At the r2SCAN-D4//ωB97X-D3(BJ) level, the gas-phase dissociative ionization e⁻ + Ni(CO)3(NCMe) → Ni(CO)3 + MeCN⁺ + 2 e⁻ (NCMe: acetonitrile) (remark: not checked against measurements; the double hybrid and the other functionals disagree) shows a 0 K thermochemical threshold energy of 12.50 eV.

According to B2GP-PLYP-D3(BJ)//ωB97X-D3(BJ), the gas-phase dissociative electron attachment e⁻ + SiEtF2 → SiF2⁻ + C2H5 (remark: not checked against measurements) has a 0 K thermochemical threshold energy of 1.36 eV.

At the ωB97M-V//ωB97X-D3(BJ) level, the gas-phase dissociative electron attachment e⁻ + MoMeF3 → MoMeF2⁻ + F (remark: not checked against measurements) shows a 0 K thermochemical threshold energy of 4.03 eV.

At the PBE0-D3(BJ)//ωB97X-D3(BJ) level, the reaction HCN(g) + e⁻ → CN⁺(g) + H(g) + 2e⁻ (parent molecule: hydrogen cyanide) shows a 0 K thermochemical threshold energy of 19.32 eV.

According to r2SCAN-D4//ωB97X-D3(BJ), the loss of Br⁻ from AlClBr on gas-phase electron attachment to leave neutral AlCl (remark: not checked against measurements) has a 0 K thermochemical threshold energy of -0.63 eV.

According to ωB97M-V//ωB97X-D3(BJ), the loss of H⁻ from SnH₂(AsH₃) on gas-phase electron attachment to leave neutral SnH(AsH₃) (remark: not checked against measurements) has a 0 K thermochemical threshold energy of 1.94 eV.

According to CCSD(T)//ωB97X-D3(BJ), ion-pair production in the gas phase (e + ScCl₃(C₂H₄) → ScCl₂(C₂H₄)⁺ + Cl⁻ + e) (remark: not checked against measurements) has a 0 K thermochemical threshold energy of 8.19 eV.

At the r2SCAN-D4//ωB97X-D3(BJ) level, the FeH⁻ + H dissociation channel of electron attachment to an isolated FeH₂ molecule (remark: not checked against measurements) shows a 0 K thermochemical threshold energy of 1.73 eV.

At the r2SCAN-D4//ωB97X-D3(BJ) level, the gas-phase dissociative ionization e⁻ + SiH3(CH2Ph) → SiH2(CH2Ph) + H⁺ + 2 e⁻ (remark: not checked against measurements) shows a 0 K thermochemical threshold energy of 17.32 eV.

At the B2GP-PLYP-D3(BJ)//ωB97X-D3(BJ) level, the gas-phase dissociative electron attachment e⁻ + TaO(OH)3 → Ta(OH)3⁻ + O (remark: not checked against measurements; spin-contaminated) shows a 0 K thermochemical threshold energy of 8.27 eV.

At the r2SCAN-D4//ωB97X-D3(BJ) level, the gas-phase dissociative ionization e⁻ + Rh(acac)(cod) → Rh(cod) + acac⁺ (rearranged) + 2 e⁻ (acac: acetylacetonato, cod: 1,5-cyclooctadiene) (remark: not checked against measurements) shows a 0 K thermochemical threshold energy of 12.84 eV.

According to ωB97M-V//ωB97X-D3(BJ), the gas-phase ion-pair formation e⁻ + InMe2(NiPr2) → InMe2⁻ + NiPr2⁺ (rearranged) + e⁻ (remark: not checked against measurements) has a 0 K thermochemical threshold energy of 6.55 eV.

According to PBE0-D3(BJ)//ωB97X-D3(BJ), the gas-phase dissociative ionization e⁻ + GeEt → Ge + C2H5⁺ + 2 e⁻ (remark: not checked against measurements; an atom's spin-orbit lowering may be too small) has a 0 K thermochemical threshold energy of 10.57 eV.

At the B2GP-PLYP-D3(BJ)//ωB97X-D3(BJ) level, the gas-phase dissociative ionization e⁻ + Si(NEt2)(OMe)2 → Si(OMe)2 + NEt2⁺ (rearranged) + 2 e⁻ (remark: not checked against measurements) shows a 0 K thermochemical threshold energy of 7.00 eV.

According to B2GP-PLYP-D3(BJ)//ωB97X-D3(BJ), the loss of O⁻ from TeOBr on gas-phase electron attachment to leave neutral TeBr (remark: not checked against measurements) has a 0 K thermochemical threshold energy of 2.09 eV.

At the PBE0-D3(BJ)//ωB97X-D3(BJ) level, the loss of H⁻ from SiH₂(C₂H₄) on gas-phase electron attachment to leave neutral SiH(C₂H₄) (remark: not checked against measurements) shows a 0 K thermochemical threshold energy of 3.14 eV.